Computed values

LaMgN$_{3}$ in P$\bar{1}$, #2
functional: r2SCAN
worst-axis ρ$_{0λ}$: 350 ×10⁻¹⁶ Ω m²

C$_{15}$H$_{10}$BF$_{2}$N$_{3}$O$_{2}$ in P$\bar{1}$, #2
functional: r2SCAN+rVV10
per-atom electron population of the occupied C(2p) states: 2.8
barycentre of the filled part of the C 2p band referenced to the valence band edge E$_{v}$: -4.97 eV
per-atom electron population of the occupied H(1s) states: 0.7
barycentre of the filled part of the H 1s band referenced to the valence band edge E$_{v}$: -6.33 eV
per-atom electron population of the occupied B(2p) states: 1.1
barycentre of the filled part of the B 2p band referenced to the valence band edge E$_{v}$: -6.85 eV

YVSeS3 in P-1
functional: r2SCAN+rVV10
dE_g/dP: -97.4 meV/GPa
calculated volumetric deformation potential of the energy gap: 1.87 eV
calculated rate of change of the minimum vertical gap with the natural logarithm of volume: 2.08 eV
bulk modulus (K): 19.2 GPa

Gd3RhAu2In3 in P-62m
functional: r2SCAN
volume per atom: 22.7 Å³ per atom

CsGdBeF$_{6}$ in P2$_{1}$/m, #11
functional: r2SCAN
VBM offset between the two spin channels: 0.20 eV
opposite-spin conduction band edge above the CBM: 1.55 eV

La$_{5}$Ni$_{2}$Ge$_{5}$ in C2/m, #12
functional: r2SCAN
mean imaginary dielectric constant ε₂ due to interband transitions at wavelengths of 800 to 2500 nm: 34

WSb$_{2}$O$_{6}$ in Aea2, #41
functional: r2SCAN shifted to the HSE06 gap
calculated absorption onset energy minus bandgap: 0.68 eV
direct absorption onset at α = 10 μm⁻¹: 3.56 eV
α$_{dir}$(589 nm): 0.00 per μm
ideal PCE at 0.5 μm absorber thickness (direct transitions only): 3.5 %

Co$_{4}$InSn$_{6}$ in I$\bar{4}$2m, #121
functional: r2SCAN
reflectivity (450 nm): 50 %
reflectivity (550 nm): 50 %
reflectivity (633 nm): 48 %
reflectivity (650 nm): 48 %